{"compound": "I-42d SiO2(110) on R-3m NaYS2(10-14), fit 2", "method": "r2SCAN+rVV10 with HSE06 band edges", "valence band step from NaYS2 to SiO2 [eV]": -2.95, "conduction band step from NaYS2 to SiO2 [eV]": 1.70}
{"compound": "Na4OI2(001) (I4/mmm)/Si(110) (Fd-3m) heterostructure, coincidence cell 3", "method": "r2SCAN+rVV10 with HSE06 band edges", "valence band step from Si to Na4OI2 [eV]": -0.675, "conduction band step from Si to Na4OI2 [eV]": 1.93}